[LAK on r2SCAN geometries] MgZnO2, Pmc2₁ phase, with 12.5% of Zn replaced by Nb (2.6 × 10^21 cm^-3), ordered alloy, periodic array of neutral dopants, at the undoped r2SCAN lattice, site symmetry m, no spin-orbit coupling (remark: not checked against measurements; the host is distorted throughout the cell; another form is close in energy, and other methods may prefer it): calculated mean energy of the second-lowest majority-spin impurity band in the gap (above the valence band edge) = 3.17 eV, calculated bottom of the second-lowest majority-spin impurity band in the gap (above the valence band edge) = 3.14 eV, calculated top of the second-lowest majority-spin impurity band in the gap (above the valence band edge) = 3.19 eV, filling of the second-lowest majority-spin impurity band in the gap = 100 %, share on Nb of the second-lowest majority-spin impurity band in the gap = 80 %, share on Nb's neighbors of the second-lowest majority-spin impurity band in the gap = 12 %
[HSE06 on r2SCAN geometries] GaN (P63mc) with Sn on 2.78% of the N sites (1.2×10²¹ cm⁻³), periodic array of neutral dopants, at the undoped r2SCAN lattice, no spin-orbit coupling (remark: not checked against measurements): calculated mean energy of the second-lowest majority-spin impurity band in the gap (above the valence band edge) = 1.66 eV, calculated bottom of the second-lowest majority-spin impurity band in the gap (above the valence band edge) = 1.43 eV, calculated top of the second-lowest majority-spin impurity band in the gap (above the valence band edge) = 1.92 eV, filling of the second-lowest majority-spin impurity band in the gap = 100 %, share on Sn of the second-lowest majority-spin impurity band in the gap = 35 %, share on Sn's neighbors of the second-lowest majority-spin impurity band in the gap = 23 %
[LAK on r2SCAN+rVV10 geometries] 2H-phase MoSe2 (P63/mmc) with 4.17% Mn-for-Mo substitution (dopant concentration 6.7×10²⁰ cm⁻³), bulk layered crystal, periodic array of neutral dopants, at the undoped r2SCAN+rVV10 lattice, site symmetry mm2, no spin-orbit coupling (remark: not checked against measurements; another form is close in energy, and other methods may prefer it; the valence band edge is ill-defined): calculated mean energy of the second-lowest majority-spin impurity band in the gap (above the valence band edge) = 0.82 eV, calculated bottom of the second-lowest majority-spin impurity band in the gap (above the valence band edge) = 0.58 eV, calculated top of the second-lowest majority-spin impurity band in the gap (above the valence band edge) = 1.06 eV, filling of the second-lowest majority-spin impurity band in the gap = 0.0 %, share on Mn of the second-lowest majority-spin impurity band in the gap = 24 %, share on Mn's neighbors of the second-lowest majority-spin impurity band in the gap = 27 %
[HSE06 on r2SCAN geometries] silicon-doped c-BN (F-43m) (Si on 3.12% of N sites, 2.7×10²¹ Si atoms per cm³), periodic array of neutral dopants, at the undoped r2SCAN lattice, site symmetry 3m, no spin-orbit coupling (remark: not checked against measurements; another form is close in energy, and other methods may prefer it): calculated mean energy of the second-lowest majority-spin impurity band in the gap (above the valence band edge) = 1.86 eV, calculated bottom of the second-lowest majority-spin impurity band in the gap (above the valence band edge) = 1.71 eV, calculated top of the second-lowest majority-spin impurity band in the gap (above the valence band edge) = 2.10 eV, filling of the second-lowest majority-spin impurity band in the gap = 100 %, share on Si of the second-lowest majority-spin impurity band in the gap = 26 %, share on Si's neighbors of the second-lowest majority-spin impurity band in the gap = 31 %